Simulation summary

According to r2SCAN, the (210) surface plane of beta-NaFeO2-type CdGeN$_{2}$ has an E$_{surf}$ of 1.58 J m⁻². According to r2SCAN+rVV10, orthorhombic NbPdGe (space group Pnma, #62) has a ΔH$_{f}$ of -0.54 eV per atom. According to r2SCAN, cubic Ni$_{4}$TiGeO$_{8}$ (space group F-43m, #216) has a bulk modulus K of 204 GPa. At the r2SCAN level, the (100) surface plane of cubic Zr$_{3}$Cu$_{2}$Zn (space group Fd-3m, #227) shows a workfunction of 4.17 eV. At the r2SCANh level, monoclinic Bi$_{12}$Sc$_{11}$AlO$_{48}$ (space group C2, #5) shows a volume per atom of 12.3 Å³ per atom. According to HSE06 (on a learned potential's structures, which DFT didn't relax again where its forces were small, with any size correction from that potential's own relaxations, and in HSE06's lattice), trigonal MgAs$_{2}$O$_{6}$ (space group P-31m, #162) (ion: O, by: vacancy, directions: 1) (remark: here with no correction for the supercell's size) has an O vacancy migration barrier along the lowest-energy path (HSE06) of 1.28 eV. At the RPBE level, the (010) surface plane of orthorhombic K$_{2}$MnP$_{2}$ (space group Ibam, #72) (remark: on (010), next to K, Mn and P) shows a RPBE energy barrier for N$_{2}$ dissociation from the molecularly adsorbed state of 2.49 eV, a RPBE energy barrier for dissociative chemisorption of N$_{2}$(g) of 2.43 eV and an E$_{TS}$ for N$_{2}$ dissociation in RPBE of 2.427 eV. At the HSE06 level, tetragonal BaPbTi$_{2}$O$_{6}$ (space group P4mm, #99) shows a magnetic moment per atom of 0.00 μB per atom. At the r2SCAN0 level, Rb2HgF4 (space group I4/mmm) shows a computed direct band gap of 6.42 eV, a density of 5.24 g/cm^3 and an energy above the convex hull of competing phases of 6 meV/atom. According to r2SCAN, the (110) surface plane of tetragonal Ti$_{4}$MoTe$_{4}$ (space group I4/m, #87) has a DFT-r2SCAN adsorption energy of atomic fluorine of -1.599 eV. According to r2SCAN, the (40-1) surface plane of monoclinic ordered In$_{0.75}$Ga$_{1.25}$O$_{3}$ (space group Cm, #8) has an E$_{surf}$ of 0.81 J m⁻². At the r2SCAN0 level, rhombohedral Ba$_{24}$Sr$_{7}$SnO$_{32}$ (space group R3m, #160) shows a density of 5.83 g/cm^3 and an energy above the convex hull of competing phases of 48 meV/atom.